Simulation summary

BiRbSiS4 in P2_1/c, No. 14 by DD-r²SCANH with spin-orbit coupling => lowest direct band-to-band transition energy minus band gap in DD-r2SCANH 0.15 eV
calcium bismuth scandium oxide (Ca2BiScO6) in P2_1/c, No. 14 by DD-r²SCANH with spin-orbit coupling => lowest direct band-to-band transition energy minus band gap in DD-r2SCANH 0.16 eV
AgIn2AsS2 in Cm by DD-r²SCANH with spin-orbit coupling => lowest direct band-to-band transition energy minus band gap in DD-r2SCANH 0.00 eV
barium silver scandium oxide (Ba2AgScO4) in P4/mmm, No. 123 by DD-r²SCANH with spin-orbit coupling => lowest direct band-to-band transition energy minus band gap in DD-r2SCANH 0.19 eV
sodium samarium selenide (NaSmSe2) in R-3m, No. 166 by DD-r²SCANH (remark: 4f levels left out) => lowest direct band-to-band transition energy minus band gap in DD-r2SCANH 0.88 eV
Cs2SiH6 in Fm-3m, No. 225 by DD-r²SCANH with spin-orbit coupling => lowest direct band-to-band transition energy minus band gap in DD-r2SCANH 0.39 eV
sodium indium aluminum telluride (Na2InAlTe4) in I-4, No. 82 by DD-r²SCANH with spin-orbit coupling => lowest direct band-to-band transition energy minus band gap in DD-r2SCANH 0.00 eV
magnesium cadmium sulfide (MgCd2S3) in Cmc2_1, No. 36 by DD-r²SCANH with spin-orbit coupling => lowest direct band-to-band transition energy minus band gap in DD-r2SCANH 0.00 eV
zinc indium sulfide (ZnIn2S4) in R3m, No. 160 by DD-r²SCANH with spin-orbit coupling => lowest direct band-to-band transition energy minus band gap in DD-r2SCANH 0.00 eV
AgScSeS in P3m1 by DD-r²SCANH with spin-orbit coupling => lowest direct band-to-band transition energy minus band gap in DD-r2SCANH 0.48 eV
indium phosphide (InP) by DD-r²SCANH with spin-orbit coupling => lowest direct band-to-band transition energy minus band gap in DD-r2SCANH 0.00 eV
CdAs2O6 in P-31m, No. 162 by DD-r²SCANH with spin-orbit coupling => lowest direct band-to-band transition energy minus band gap in DD-r2SCANH 0.46 eV
Mg3SeS2 in P-3m1, No. 164 by DD-r²SCANH with spin-orbit coupling => lowest direct band-to-band transition energy minus band gap in DD-r2SCANH 1.00 eV
barium lutetium oxide (Ba2Lu2O5) in Ima2, No. 46 by DD-r²SCANH with spin-orbit coupling => lowest direct band-to-band transition energy minus band gap in DD-r2SCANH 0.00 eV
β-Si3N4 by DD-r²SCANH => lowest direct band-to-band transition energy minus band gap in DD-r2SCANH 0.24 eV
Mg2TeS in I-42d, No. 122 by DD-r²SCANH with spin-orbit coupling => lowest direct band-to-band transition energy minus band gap in DD-r2SCANH 0.00 eV
AlZnSbTe in R3m, No. 160 by DD-r²SCANH with spin-orbit coupling => lowest direct band-to-band transition energy minus band gap in DD-r2SCANH 0.00 eV
In5AuSe4S4 in Cmm2, No. 35 by DD-r²SCANH with spin-orbit coupling => lowest direct band-to-band transition energy minus band gap in DD-r2SCANH 0.27 eV
indium aluminum phosphide (InAl2P3) in Imm2, No. 44 by DD-r²SCANH with spin-orbit coupling => lowest direct band-to-band transition energy minus band gap in DD-r2SCANH 0.13 eV
gamma-PbGe4O9 by DD-r²SCANH with spin-orbit coupling => lowest direct band-to-band transition energy minus band gap in DD-r2SCANH 0.13 eV
gallium aluminum phosphide (Ga3AlP4) in P-43m, No. 215 by DD-r²SCANH with spin-orbit coupling => lowest direct band-to-band transition energy minus band gap in DD-r2SCANH 0.04 eV
Mg2BaSi2O7 in C2/c, No. 15 by DD-r²SCANH with spin-orbit coupling => lowest direct band-to-band transition energy minus band gap in DD-r2SCANH 0.11 eV
KNO2 in P2_1/c, No. 14 by DD-r²SCANH => lowest direct band-to-band transition energy minus band gap in DD-r2SCANH 0.07 eV
zinc beryllium oxide (ZnBe3O4) in I-42m, No. 121 by DD-r²SCANH with spin-orbit coupling => lowest direct band-to-band transition energy minus band gap in DD-r2SCANH 0.00 eV